1. a-In–Ga–Zn–O with cation ratio In:Ga:Zn = 4:2:3, O atom (bonded to 1 In, 1 Ga and 2 Zn; 3.60 Å from the defect) at interstitial H (charge -1; as a hydroxyl; nearest metals In at 2.4 Å, In at 2.5 Å, Ga at 2.9 Å, Ga at 2.9 Å and In at 3.1 Å): HSE06 on r2SCAN geometries (remark: such values missed their lab check; a learned potential made the glass; it may ionize in a larger cell; metals trap two of the electrons, and in HSE06 such forms are almost never as stable as charge +1; includes a lasting rearrangement of the glass) quadrupole coupling C_Q of ¹⁷O -2.74 MHz
2. sapphire (Al2O3), Ga dopant on an Al site, spin-1/2 center with charge +1 and roughly C1 symmetry: r2SCAN on HSE06 geometries net spin on all the Al atoms -0.02 electrons, net spin on all the Ga atoms 0.00 electrons, net spin on all the O atoms 1.02 electrons
3. the reaction TaH(Cp)* → TaH* + (Cp)* on Si-terminated TaSi2(10-12): r2SCAN+rVV10//rev-vdW-DF2 (remark: this method puts whole depositions too far uphill; the surface itself rearranges) reaction energy (each species adsorbed separately) 2.49 eV
4. a free-standing (100) film of 4 cation layers cut from antipolar orthorhombic (Pbca) Hf0.5Zr0.5O2, indexed on a 10.0 × 5.2 × 5.1 Å cell, Hf and Zr in alternate planes, bare: r2SCAN+rVV10 (remark: not checked against measurements; the k-mesh can miss a band edge) ionisation energy (mean of both faces) 7.42 eV, electron affinity (mean of both faces) 3.23 eV, theoretical band gap (counting any surface states) 4.18 eV